r2SCAN meta-GGA run on barium iron tantalate in P4/mmm, (001) in-plane biaxial strain of -0.8% (remark: not the ground state) finished: volume per atom = 13 A^3/atom
DFT (PBEsol) run on ZrNi3Ge2 in P63/mmc, on the lattice of TiNi3Ge2 finished: near-Fermi-level density of states (DOS, window half-width ≈ 0.4 eV) = 0.562 states/eV per atom
r2SCAN meta-GGA run on Au2SnBi intermetallic in Amm2 (remark: doubtful) finished: near-Fermi-level density of states (DOS, window half-width ≈ 0.4 eV) = 0.388 states/eV per atom
PET-MAD-S 1.6 (machine-learned potential) run on La4BiTe3 (lanthanum bismuth telluride) in Cmmm (remark: without LO-TO splitting) finished: highest-frequency Γ mode without LO–TO splitting = 132 cm-1